Task: estimate the ωB97M-V/C-PCM//B3LYP-D4 result for hydrolysis of Si(OSiH3)2(OH)–OH (a cluster mimicking SiO2) at the Si–O bond promoted by H3PO4(aq) (3 further explicit waters, etchant at 1 mol/L, associative path) (remark: this method missed its lab check).
Answer: Gibbs energy barrier at 25 °C (largest rise from the reactants or any minimum reached first) 81.3 kJ/mol and log10 of the Eyring rate per bond in s⁻¹ (25 °C, 1 mol/L of etchant) -1.4

Task: estimate the ωB97M-V/SMD//B3LYP-D4 result for aqueous Al-N scission with the HF/H3O⁺ pair as the etchant (Al(OH)F(H2O)-NHAl(OH)2(H2O) cluster for AlN) (3 further explicit waters, etchant at 1 mol/L, its parts already together, a path on which the metal first binds the new group) (remark: this method missed its lab check; the metal has fewer neighbors than in many solids, so may react far more easily than its film; the metal may hold too few waters; ωB97M-V's barriers on metals are below measured ones; forms with a further bridge, which can be much lower, were left out).
Answer: Gibbs energy barrier at 25 °C (largest rise from the reactants or any minimum reached first) 53.2 kJ/mol and log10 of the Eyring rate per bond in s⁻¹ (25 °C, 1 mol/L of preassociated etchant) 3.5

Task: estimate the ωB97M-V/C-PCM//B3LYP-D4 result for the aqueous cleavage of the Ge-O bond of Ge(OH)-OGeOH (a cluster model of GeO) by HF with H3O⁺ (3 further explicit waters, etchant at 1 mol/L, its parts already together, associative path) (remark: this method missed its lab check).
Answer: Gibbs energy barrier at 25 °C (largest rise from the reactants or any minimum reached first) 24.2 kJ/mol and log10 of the Eyring rate per bond in s⁻¹ (25 °C, 1 mol/L of preassociated etchant) 8.6

Task: estimate the LC-ωPBE-D3(BJ)/SMD//B3LYP-D4 result for the Ge–H oxidation reaction between the germanium model cluster GeH(GeH3)2-H and Br2 in water (3 further explicit waters, etchant at 1 mol/L, one-step oxidation) (remark: this method missed its lab check; rough, as its top isn't a saddle; ωB97M-V's barriers for Ge and SiGe are far above those from measured etch rates).
Answer: Gibbs energy barrier at 25 °C (largest rise from the reactants or any minimum reached first) 25.9 kJ/mol and log10 of the Eyring rate per bond in s⁻¹ (25 °C, 1 mol/L of etchant) 8.3

Q: What does PBE0-D3(BJ)/SMD//B3LYP-D4 give for Si–O bond cleavage in Si(OSiH3)2(OCH3)-OSiH3 (a cluster model of SiO2) by H3PO4 in aqueous solution (3 further explicit waters, etchant at 1 mol/L, a second alternative to the lowest path found, associative path) (remark: this method missed its lab check)?
A: The Gibbs energy barrier at 25 °C (largest rise from the reactants or any minimum reached first) is 70.6 kJ/mol.

Q: What does ωB97M-V/SMD//B3LYP-D4 give for the solution-phase oxidation by ClO⁻ of the Si–Si linkage in Si(SiH3)2F–SiH3 (a cluster mimicking silicon, with water as solvent) (3 further explicit waters, etchant at 1 mol/L, multistep oxidation) (remark: this method missed its lab check; rough, as its top isn't a saddle; only the oxidant's O transfer was searched, and its Cl transfer may be much faster)?
A: The Gibbs energy barrier at 25 °C (largest rise from the reactants or any minimum reached first) is 33.6 kJ/mol, the log10 of the Eyring rate per bond in s⁻¹ (25 °C, 1 mol/L of etchant) is 6.9 and the log10 of the second-order Eyring rate constant per bond in L mol⁻¹ s⁻¹ (25 °C, dilute limit) is 6.9.

Q: What does PBE0-D3(BJ)/SMD//B3LYP-D4 give for Al–As bond cleavage in Al(OH)2(H2O)-AsH2 (a cluster model of AlAs) by HF in aqueous solution (3 further explicit waters, etchant at 1 mol/L, an alternative to the lowest path found, direct path with no adduct) (remark: this method missed its lab check; the metal has fewer neighbors than in many solids, so may react far more easily than its film; the metal may hold too few waters; ωB97M-V's barriers on metals are below measured ones)?
A: The Gibbs energy barrier at 25 °C (largest rise from the reactants or any minimum reached first) is 39.9 kJ/mol.

Q: What does r2SCAN-D4/SMD//B3LYP-D4 give for the reaction of OH⁻(aq) with the low-k SiOCH model cluster Si(OH)3-CH3 that cleaves the Si–C bond (6 further explicit waters, etchant at 1 mol/L, associative path) (remark: this method missed its lab check; B3LYP-D4 and ωB97M-V disagree, so the saddle may be misplaced)?
A: The Gibbs energy barrier at 25 °C (largest rise from the reactants or any minimum reached first) is 140.9 kJ/mol and the log10 of the Eyring rate per bond in s⁻¹ (25 °C, 1 mol/L of etchant) is -11.9.

Q: What does PBE0-D3(BJ)/SMD//B3LYP-D4 give for Si–N bond cleavage by aqueous H2F3⁻ in the silicon nitride cluster model Si(NHSiH3)F2-NHSiH3 (3 further explicit waters, etchant at 1 mol/L, associative path) (remark: this method missed its lab check; rough, as its top isn't a saddle; ωB97M-V's Si-N barriers are far below those from measured etch rates)?
A: The Gibbs energy barrier at 25 °C (largest rise from the reactants or any minimum reached first) is 49.9 kJ/mol and the log10 of the Eyring rate per bond in s⁻¹ (25 °C, 1 mol/L of etchant) is 4.1.

Q: What does PBE0-D3(BJ)/SMD//B3LYP-D4 give for the aqueous cleavage of the Si-N bond of SiF2-NH in the ring SiF2NH(SiH2NH)3 (a cluster model of silicon nitride) by acid hydrolysis with H3O⁺ (3 further explicit waters, etchant at 1 mol/L, associative path) (remark: this method missed its lab check; ωB97M-V's Si-N barriers are far below those from measured etch rates)?
A: The Gibbs energy barrier at 25 °C (largest rise from the reactants or any minimum reached first) is 51.7 kJ/mol and the log10 of the Eyring rate per bond in s⁻¹ (25 °C, 1 mol/L of etchant) is 3.7.

Task: estimate the LC-ωPBE-D3(BJ)/SMD//B3LYP-D4 result for HF2⁻-induced Si–Si cleavage of SiH2(SiH3)-SiH3 in water (cluster model for Si) (4 further explicit waters, etchant at 1 mol/L, an alternative to the lowest path found, direct path with no adduct) (remark: this method missed its lab check).
Answer: Gibbs energy barrier at 25 °C (largest rise from the reactants or any minimum reached first) 120.3 kJ/mol

Task: estimate the r2SCAN-D4/SMD//B3LYP-D4 result for the aqueous cleavage of the Si-O bond of Si(OH)3-OSi(OSiH3)3 (a cluster model of SiO2) by acid hydrolysis with H3O⁺ (3 further explicit waters, etchant at 1 mol/L, associative path) (remark: this method missed its lab check; probably too high, as the hydronium must stay beside the bond).
Answer: Gibbs energy barrier at 25 °C (largest rise from the reactants or any minimum reached first) 83.4 kJ/mol and log10 of the Eyring rate per bond in s⁻¹ (25 °C, 1 mol/L of etchant) -1.8

Task: estimate the PBE0-D3(BJ)/SMD//B3LYP-D4 result for the aqueous oxidation of the Si-H bond of Si-H on the dimer of a nine-atom cage cut from Si(100) and capped with H (a cluster model of silicon) by H2O2 with HF (3 further explicit waters, etchant at 1 mol/L, its parts already together, one-step oxidation) (remark: this method missed its lab check).
Answer: Gibbs energy barrier at 25 °C (largest rise from the reactants or any minimum reached first) 125.2 kJ/mol and log10 of the Eyring rate per bond in s⁻¹ (25 °C, 1 mol/L of preassociated etchant) -9.1

Q: What does ωB97M-V/SMD//B3LYP-D4 give for the wet-etch step in which aqueous HF2⁻ breaks the Si-O bond of the SiO2 cluster model Si(OH)2F-OSiH3 (4 further explicit waters, etchant at 1 mol/L, an alternative to the lowest path found, associative path) (remark: this method missed its lab check)?
A: The Gibbs energy barrier at 25 °C (largest rise from the reactants or any minimum reached first) is 37.2 kJ/mol.

Q: What does ωB97M-V/SMD//B3LYP-D4 give for the wet-etch step in which aqueous OH⁻ breaks the Ge-O bond of the GeO cluster model Ge(OH)-OGeOH (3 further explicit waters, etchant at 1 mol/L, associative path) (remark: this method missed its lab check)?
A: The Gibbs energy barrier at 25 °C (largest rise from the reactants or any minimum reached first) is 72.9 kJ/mol, the log10 of the Eyring rate per bond in s⁻¹ (25 °C, 1 mol/L of etchant) is 0.0 and the log10 of the second-order Eyring rate constant per bond in L mol⁻¹ s⁻¹ (25 °C, dilute limit) is 8.8.

Q: What does ωB97M-V/SMD//B3LYP-D4 give for H3O⁺-mediated hydrolytic cleavage of the Si-O linkage in Si(CH2CH2CF3)(CH3)2-OSiH3, a cluster model for a silylated oxide or low-k dielectric film, in water (3 further explicit waters, etchant at 1 mol/L, an alternative to the lowest path found, direct path with no adduct) (remark: this method missed its lab check; probably too high, as the hydronium must stay beside the bond)?
A: The Gibbs energy barrier at 25 °C (largest rise from the reactants or any minimum reached first) is 106.8 kJ/mol.

Q: What does r2SCAN-D4/SMD//B3LYP-D4 give for the aqueous cleavage of the Si-Si bond of SiF3-SiH3 (a cluster model of silicon) by HF2⁻ with NH4⁺ (3 further explicit waters, etchant at 1 mol/L, its parts already together, an alternative to the lowest path found, associative path) (remark: this method missed its lab check)?
A: The Gibbs energy barrier at 25 °C (largest rise from the reactants or any minimum reached first) is 61.2 kJ/mol.

Q: What does ωB97M-V/C-PCM//B3LYP-D4 give for Si(OH)2F–OSiH3 + H2O (aqueous Si–O cleavage, SiO2 cluster model) (no further explicit waters, etchant at 1 mol/L, associative path) (remark: this method missed its lab check)?
A: The Gibbs energy barrier at 25 °C (largest rise from the reactants or any minimum reached first) is 125.2 kJ/mol and the log10 of the Eyring rate per bond in s⁻¹ (25 °C, in pure water) is -9.1.

Q: What does ωB97M-V/C-PCM//B3LYP-D4 give for HO2⁻ oxidation of the Si-Si bond in SiH3-SiH3, a cluster model of silicon, in water (1 further explicit water, etchant at 1 mol/L, multistep oxidation) (remark: this method missed its lab check; with so few waters the barrier may be far off)?
A: The Gibbs energy barrier at 25 °C (largest rise from the reactants or any minimum reached first) is 27.7 kJ/mol and the log10 of the Eyring rate per bond in s⁻¹ (25 °C, 1 mol/L of etchant) is 7.9.

Task: estimate the ωB97M-V/C-PCM//B3LYP-D4 result for Si–Ge bond cleavage in Si(GeH3)(OH)2-GeH3 (a cluster model of SiGe) by HF in aqueous solution (2 further explicit waters, etchant at 1 mol/L, associative path) (remark: this method missed its lab check; ωB97M-V's barriers for Ge and SiGe are far above those from measured etch rates).
Answer: Gibbs energy barrier at 25 °C (largest rise from the reactants or any minimum reached first) 75.4 kJ/mol and log10 of the Eyring rate per bond in s⁻¹ (25 °C, 1 mol/L of etchant) -0.4

Q: What does ωB97M-V/C-PCM//B3LYP-D4 give for the aqueous cleavage of the Si-Si bond of SiF2-Si on an edge of a ten-atom cage cut from silicon and capped with H, as on a (100) face (a cluster model of silicon) by HF2⁻ with NH4⁺ (3 further explicit waters, etchant at 1 mol/L, its parts already together, associative path) (remark: this method missed its lab check)?
A: The Gibbs energy barrier at 25 °C (largest rise from the reactants or any minimum reached first) is 54.1 kJ/mol and the log10 of the Eyring rate per bond in s⁻¹ (25 °C, 1 mol/L of preassociated etchant) is 3.3.

Q: What does PBE0-D3(BJ)/SMD//B3LYP-D4 give for Si–N bond cleavage by aqueous HF2⁻ in the silicon nitride cluster model Si(NH2)3-NH2 (2 further explicit waters, etchant at 1 mol/L, an alternative to the lowest path found, associative path) (remark: this method missed its lab check; ωB97M-V's Si-N barriers are far below those from measured etch rates)?
A: The Gibbs energy barrier at 25 °C (largest rise from the reactants or any minimum reached first) is 47.8 kJ/mol.

Q: What does ωB97M-V/C-PCM//B3LYP-D4 give for aqueous hydrolysis of the Si-O bond joining Si(CH2CH2CF3)(CH3)2 and OSiH3 in a silylated-oxide or low-k-film cluster model, with water as the only reagent (3 further explicit waters, in pure water, an alternative to the lowest path found, direct path with no adduct) (remark: this method missed its lab check)?
A: The Gibbs energy barrier at 25 °C (largest rise from the reactants or any minimum reached first) is 159.3 kJ/mol.

Q: What does ωB97M-V/SMD//B3LYP-D4 give for W–O bond cleavage in WO2(OH)-OWO2OH (a cluster model of WO3) by H3PO4 in aqueous solution (6 further explicit waters, etchant at 1 mol/L, a path on which the metal first binds the new group) (remark: this method missed its lab check; the vibrations don't confirm a saddle; the metal has fewer neighbors than in many solids, so may react far more easily than its film; the metal may hold too few waters; ωB97M-V's barriers on metals are below measured ones; forms with a further bridge, which can be much lower, were left out)?
A: The Gibbs energy barrier at 25 °C (largest rise from the reactants or any minimum reached first) is 39.2 kJ/mol and the log10 of the Eyring rate per bond in s⁻¹ (25 °C, 1 mol/L of etchant) is 5.9.

Q: What does ωB97M-V/C-PCM//B3LYP-D4 give for In-As bond oxidation in an aqueous medium with H2O2 as the oxidizing agent (InAs represented by an In(OH)2(H2O)-AsH2 cluster) (4 further explicit waters, etchant at 1 mol/L, an alternative to the lowest path found, multistep oxidation) (remark: this method missed its lab check; probably too high, as this functional overestimates saddles with a long O-O bond; the metal has fewer neighbors than in many solids, so may react far more easily than its film; the metal may hold too few waters; ωB97M-V's barriers on metals are below measured ones)?
A: The Gibbs energy barrier at 25 °C (largest rise from the reactants or any minimum reached first) is 131.9 kJ/mol.

Task: estimate the ωB97M-V/SMD//B3LYP-D4 result for the aqueous cleavage of the Ge-Si bond of GeH2(SiH3)-SiH3 (a cluster model of SiGe) by OH⁻ (4 further explicit waters, etchant at 1 mol/L, an alternative to the lowest path found, associative path) (remark: this method missed its lab check; ωB97M-V's barriers for Ge and SiGe are far above those from measured etch rates).
Answer: Gibbs energy barrier at 25 °C (largest rise from the reactants or any minimum reached first) 120.0 kJ/mol

Task: estimate the ωB97M-V/C-PCM//B3LYP-D4 result for the aqueous cleavage of the Si-Si bond of SiH(OH)-SiH2 in the ring SiH(OH)(SiH2)5 (a cluster model of amorphous silicon) by HF (3 further explicit waters, etchant at 1 mol/L, associative path) (remark: this method missed its lab check).
Answer: Gibbs energy barrier at 25 °C (largest rise from the reactants or any minimum reached first) 88.0 kJ/mol and log10 of the Eyring rate per bond in s⁻¹ (25 °C, 1 mol/L of etchant) -2.6

Task: estimate the r2SCAN-D4/SMD//B3LYP-D4 result for the aqueous cleavage of the Si-Si bond of Si(OH)-Si at a corner of a ten-atom cage cut from silicon and capped with H, as on a (111) face (a cluster model of silicon) by acid hydrolysis with H3O⁺ (3 further explicit waters, etchant at 1 mol/L, direct path with no adduct) (remark: this method missed its lab check; probably too high, as the hydronium must stay beside the bond).
Answer: Gibbs energy barrier at 25 °C (largest rise from the reactants or any minimum reached first) 152.0 kJ/mol and log10 of the Eyring rate per bond in s⁻¹ (25 °C, 1 mol/L of etchant) -13.8

Task: estimate the ωB97M-V/SMD//B3LYP-D4 result for HF2⁻-induced Si–Si cleavage of Si(SiH3)(OH)2-SiH3 in water (cluster model for Si) (no further explicit waters, etchant at 1 mol/L, associative path) (remark: this method missed its lab check; with so few waters the barrier may be far off).
Answer: Gibbs energy barrier at 25 °C (largest rise from the reactants or any minimum reached first) 33.4 kJ/mol, log10 of the Eyring rate per bond in s⁻¹ (25 °C, 1 mol/L of etchant) 6.9 and log10 of the second-order Eyring rate constant per bond in L mol⁻¹ s⁻¹ (25 °C, dilute limit) 7.7

Q: What does LC-ωPBE-D3(BJ)/SMD//B3LYP-D4 give for the aqueous cleavage of the In-P bond of In(OH)2(H2O)-PH2 (a cluster model of InP) by OH⁻ (3 further explicit waters, etchant at 1 mol/L, hydrolysis) (remark: this method missed its lab check; the metal has fewer neighbors than in many solids, so may react far more easily than its film; the metal may hold too few waters; ωB97M-V's barriers on metals are below measured ones)?
A: The Gibbs energy barrier at 25 °C (largest rise from the reactants or any minimum reached first) is 108.4 kJ/mol and the log10 of the Eyring rate per bond in s⁻¹ (25 °C, 1 mol/L of etchant) is -6.2.

Q: What does LC-ωPBE-D3(BJ)/SMD//B3LYP-D4 give for In–N bond cleavage in In(OH)2(H2O)-NHIn(OH)2(H2O) (a cluster model of InN) by HF in aqueous solution (3 further explicit waters, etchant at 1 mol/L, a path on which the metal first binds the new group) (remark: this method missed its lab check; the metal has fewer neighbors than in many solids, so may react far more easily than its film; the metal may hold too few waters; ωB97M-V's barriers on metals are below measured ones; forms with a further bridge, which can be much lower, were left out)?
A: The Gibbs energy barrier at 25 °C (largest rise from the reactants or any minimum reached first) is 58.8 kJ/mol and the log10 of the Eyring rate per bond in s⁻¹ (25 °C, 1 mol/L of etchant) is 2.5.

Q: What does PBE0-D3(BJ)/SMD//B3LYP-D4 give for the aqueous oxidation of the Si-Si bond of Si(OH)3-Si(GeH3)3 (a cluster model of SiGe) by HO2⁻ (3 further explicit waters, etchant at 1 mol/L, multistep oxidation) (remark: this method missed its lab check)?
A: The Gibbs energy barrier at 25 °C (largest rise from the reactants or any minimum reached first) is 47.8 kJ/mol and the log10 of the Eyring rate per bond in s⁻¹ (25 °C, 1 mol/L of etchant) is 4.4.